DFT results

evGW@r²SCAN predicts that AgRbTe in P6$_{3}$/mmc has a calculated band gap of 1.52 eV.
PBEsol+DMFT predicts that BrClCu in P2$_{1}$/m (constrained to the AgBrCl lattice) has a calculated band gap of 0.00 eV.